With PET-OMAD-S (machine-learned potential), we obtain for an Al-for-Sn substitution (Al_{Sn}) in SnCd2S2Se (I4mm, No. 107) (1 in 5) a substitution energy of -1.1 eV.